First-principles data

Compound  System  Theory  Remark  Result
the gas-phase abstraction Al(C2H5)3 + H → Al(C2H4)(C2H5)2 + H2  -  PW6B95-D3(BJ)//ωB97X-D3(BJ)  -  reaction enthalpy at 298 K -82.9 kJ/mol
gas-phase ligand substitution of Ta(CH3)3Cl2 with SiH3N(CH3)2, giving Ta(N(CH3)2)(CH3)3Cl and releasing SiH3Cl  -  r2SCAN-D4//ωB97X-D3(BJ)  not checked against measurements  reaction enthalpy at 298 K 22.5 kJ/mol
bimolecular gas-phase exchange NiCl2 + Zn(C2H5)2 → Ni(C2H5)Cl + Zn(C2H5)Cl  -  r2SCAN-D4//ωB97X-D3(BJ)  not checked against measurements  reaction enthalpy at 298 K -37.9 kJ/mol
gas-phase reaction WBr5 + CH3SH → W(CH3S)Br4 + HBr  -  PW6B95-D3(BJ)//ωB97X-D3(BJ)  the same calculation in ωB97M-V missed its lab check on transition metals' reaction enthalpies; strong spin-orbit coupling is left out  reaction enthalpy at 298 K -25.2 kJ/mol
the gas-phase abstraction Si(CH3)3(N(CH3)2) + NH2 → Si(CH3)3(N(CH2)(CH3)) + NH3  -  PBE0-D3(BJ)//ωB97X-D3(BJ)  -  reaction enthalpy at 298 K -70.2 kJ/mol
gas-phase reaction between SiH2Cl2 and atomic Br yielding SiHCl2 and HBr by abstraction  -  PW6B95-D3(BJ)//ωB97X-D3(BJ)  -  reaction enthalpy at 298 K 13.7 kJ/mol
the gas-phase abstraction Co(EtCp)2 + H → Co(cyclo[C(CH2CH2)CHCHCHCH])(EtCp) + H2  -  PW6B95-D3(BJ)//ωB97X-D3(BJ)  the same calculation in ωB97M-V missed its lab check on transition metals' reaction enthalpies; a species has a lower, rearranged form  reaction enthalpy at 298 K -12.1 kJ/mol
bimolecular oxidative-addition reaction between Rh(CH2CHCH2)(CO)2(g) and SiH2Cl2(g) producing Rh(CH2CHCH2)(SiH2Cl)Cl(CO)2(g)  -  PW6B95-D3(BJ)//ωB97X-D3(BJ)  the same calculation in ωB97M-V missed its lab check on transition metals' reaction enthalpies; the path may end in a higher isomer of the product  reaction enthalpy at 298 K 18.8 kJ/mol
gas-phase reaction of the acetylacetonate complex Ir(acac)(CO)2 with CH3SH to form Ir(CH3S)(CO)2 and enol acetylacetone  Hacac: acetylacetone (enol), acac: acetylacetonate  r2SCAN-D4//ωB97X-D3(BJ)  the same calculation in ωB97M-V missed its lab check on transition metals' reaction enthalpies  reaction enthalpy at 298 K 100.0 kJ/mol
gas-phase protolysis of SiI2(CH3)(N(CH3)2) by HI to SiI3N(CH3)2 + CH4  -  PW6B95-D3(BJ)//ωB97X-D3(BJ)  -  reaction enthalpy at 298 K -70.2 kJ/mol
the gas-phase ligand exchange Hf(CH3)Cl3 + Al(CH3)3 → Hf(CH3)2Cl2 + Al(CH3)2Cl  -  CCSD(T)//ωB97X-D3(BJ)  not checked against measurements  reaction enthalpy at 298 K 24.9 kJ/mol
the gas-phase protolysis Al(CH3O)F2 + CH3OH → Al(CH3O)2F + HF  -  ωB97M-V//ωB97X-D3(BJ)  -  reaction enthalpy at 298 K 44.5 kJ/mol; Gibbs energy of reaction at 100 °C and 1 bar 51.5 kJ/mol; Gibbs energy of reaction at 200 °C and 1 bar 53.8 kJ/mol; Gibbs energy of reaction at 300 °C and 1 bar 56.1 kJ/mol; Gibbs energy of reaction at 400 °C and 1 bar 58.4 kJ/mol
gas-phase abstraction Rh(EtCp)(chd) + CH3 → Rh(cyclo[C(CH2CH2)CHCHCHCH])(chd) + CH4  chd: 1,3-cyclohexadiene  PBE0-D3(BJ)//ωB97X-D3(BJ)  the same calculation in ωB97M-V missed its lab check on transition metals' reaction enthalpies  reaction enthalpy at 298 K -19.0 kJ/mol
bimolecular gas-phase exchange WH(O)Cl3 + SiH4 → WH2(O)Cl2 + SiH3Cl  -  ωB97M-V//ωB97X-D3(BJ)  not checked against measurements  reaction enthalpy at 298 K -22.7 kJ/mol; Gibbs energy of reaction at 100 °C and 1 bar -29.5 kJ/mol; Gibbs energy of reaction at 200 °C and 1 bar -31.4 kJ/mol; Gibbs energy of reaction at 300 °C and 1 bar -33.2 kJ/mol; Gibbs energy of reaction at 400 °C and 1 bar -35.0 kJ/mol
gas-phase reaction Ga(CH3)2(NH2) + NH3 → Ga(CH3)(NH2)2 + CH4  -  CCSD(T)//ωB97X-D3(BJ)  -  reaction enthalpy at 298 K -51.4 kJ/mol
gas-phase ligand exchange Ru(CH3)Cp(CO)2 + Zn(C2H5)2 → Ru(C2H5)Cp(CO)2 + Zn(C2H5)(CH3)  -  PBE0-D3(BJ)//ωB97X-D3(BJ)  not checked against measurements  reaction enthalpy at 298 K -15.7 kJ/mol